| crystal | space group | system | theory | result |
|---|---|---|---|---|
| CoSi$_{15}$N$_{32}$ | R$\bar{3}$, rhombohedral | - | r²SCAN | formation energy -0.56 eV per atom |
| Sc4SiS2 | Cmcm | (011) surface | r²SCAN | work function 2.73 eV |
| Th-Mn-Al compound ThMnAl | Imma, orthorhombic | (121) face | PET-MAD | adsorption energy of whole CH4 by a learned potential, which relaxed the structures -0.32 eV |
| spinel Y$_{2}$MgTe$_{4}$ | - | - | HSE | computed least direct gap 1.30 eV; computed band gap with spin-orbit coupling 0.99 eV |